According to SevenNet-l3i5 (machine-learned potential), SrGeSO$_{6}$ (P312) has a lowest zone-center optical phonon frequency (negative if imaginary) of 120.3 cm-1.
At the MACE-MPA-0 (machine-learned potential) level, the Ti-Cu-Al compound TiCuAl (P4/nmm) shows a lowest zone-center optical phonon frequency (negative if imaginary) of 115.7 cm-1.
At the r2SCAN+D3(BJ) level, YHgO$_{6}$I (P312) shows a lowest zone-center optical phonon frequency (negative if imaginary) of -37.74 cm-1, a mean clamped-ion dielectric constant of 4.038, an isotropically averaged refractive index n(λ → ∞) of 2.010 and an optical birefringence (extraordinary minus ordinary) of -0.144.
According to rVV10+SOC, the Mg-Pd-Cu-Ga compound MgPdCuGa (F$\bar{4}$3m) has a lowest zone-center optical phonon frequency (negative if imaginary) of 103.6 cm-1.
According to DFT (PBEsol), Li2SrGeS4 (I-42m) has a lowest zone-center optical phonon frequency (negative if imaginary) of 103.3 cm-1, a direction-averaged lattice contribution to the thermal conductivity at room temperature of 3.029 W/m·K, a phonon thermal conductivity κ$_{ph}$ in the plane normal to c at room temperature of 3.183 W/m·K, a c-axis lattice thermal conductivity at room temperature of 2.719 W/m·K and an orientation-averaged phonon thermal conductivity at room temperature for isotopically pure material of 3.067 W/m·K.
According to r2SCAN meta-GGA, CaInAsO (P6$_{3}$mc) has a lowest zone-center optical phonon frequency (negative if imaginary) of 49.48 cm-1.
At the PET-OMAD-S+D3(BJ) (machine-learned potential) level, NaAuSe (sodium gold selenide) (F$\bar{4}$3m) shows a lowest zone-center optical phonon frequency (negative if imaginary) of 40.10 cm-1.
According to r2SCAN meta-GGA, In$_{5}$Al$_{3}$P$_{8}$ (indium aluminum phosphide) (Cm) has a lowest zone-center optical phonon frequency (negative if imaginary) of 50.28 cm-1.
At the MACE-MPA-0 (machine-learned potential) level, the Ta-Cu compound Ta$_{2}$Cu (P2$_{1}$/m) shows a lowest zone-center optical phonon frequency (negative if imaginary) of 69.37 cm-1.
According to HSE06 hybrid DFT, Li2Zn (Cmcm) has a lowest zone-center optical phonon frequency (negative if imaginary) of 26.65 cm-1.
According to SevenNet-0 (machine-learned potential), the Ni-Zn-Al compound NiZnAl (Pmmm) (remark: doubtful: it relaxed to a cell whose proportions differ from the given one's by over 8%) has a lowest zone-center optical phonon frequency (negative if imaginary) of 87.52 cm-1.
According to BEEF-vdW, the Hf-Pt-Pd compound HfPtPd$_{2}$ (P4/mmm) has a lowest zone-center optical phonon frequency (negative if imaginary) of 99.25 cm-1.
According to r2SCAN meta-GGA, RbSnAs (R3m) has a lowest zone-center optical phonon frequency (negative if imaginary) of 61.62 cm-1, a direction-averaged lattice contribution to the thermal conductivity at room temperature of 3.196 W/m·K, a phonon thermal conductivity κ$_{ph}$ in the plane normal to c at room temperature of 3.685 W/m·K, a c-axis lattice thermal conductivity at room temperature of 2.217 W/m·K and an orientation-averaged phonon thermal conductivity at room temperature for isotopically pure material of 3.260 W/m·K.
According to vdW-DF-C09, zinc-blende GaSb (+2.25% shear strain between [110] and [001]) has a lowest zone-center optical phonon frequency (negative if imaginary) of 222.8 cm-1.
According to PET-MAD-S 1.6+D3(BJ) (machine-learned potential), InBN$_{2}$ (I$\bar{4}$2d) has a lowest zone-center optical phonon frequency (negative if imaginary) of 175.0 cm-1.
At the DFT (PBEsol) level, PbCd$_{3}$S$_{4}$ (lead cadmium sulfide) (Cm) (+3% biaxial strain in the (100) plane, other dimensions held) shows a lowest zone-center optical phonon frequency (negative if imaginary) of 32.73 cm-1.
According to PET-OMat-S (machine-learned potential), HgZn3S2Se2 (Pmm2) has a lowest zone-center optical phonon frequency (negative if imaginary) of 29.86 cm-1.
According to PET-OMat-S (machine-learned potential), SrPbS$_{2}$ (strontium lead sulfide) (R$\bar{3}$m) has a lowest zone-center optical phonon frequency (negative if imaginary) of 52.75 cm-1.
According to MACE-MPA-0 (machine-learned potential), Cd$_{3}$ZnSe$_{3}$Te (Cm) has a lowest zone-center optical phonon frequency (negative if imaginary) of 32.89 cm-1.
At the PET-OMAD-S (machine-learned potential) level, Cu$_{2}$GaAlSe$_{4}$ (copper gallium aluminum selenide) (I$\bar{4}$) (+5.4% shear strain between [110] and [001]) shows a lowest zone-center optical phonon frequency (negative if imaginary) of 58.67 cm-1.
At the DFT (PBEsol) level, Zn$_{2}$GeO$_{4}$ (Cmmm) (on the lattice of Zn2SnO4) shows a lowest zone-center optical phonon frequency (negative if imaginary) of -67.68 cm-1.
According to DFT (PBEsol), HgMg$_{3}$S$_{2}$Te$_{2}$ (P3m1) has a lowest zone-center optical phonon frequency (negative if imaginary) of 21.35 cm-1.
According to rVV10, Ta$_{2}$Se (tantalum selenide) (P4/nmm) (+2.4% uniaxial strain along [100], other dimensions held) has a lowest zone-center optical phonon frequency (negative if imaginary) of 42.74 cm-1.
At the SevenNet-0 (machine-learned potential) level, InAl$_{3}$AsSb$_{3}$ (Cm) (+2% biaxial strain in the (001) plane) shows a lowest zone-center optical phonon frequency (negative if imaginary) of 49.16 cm-1.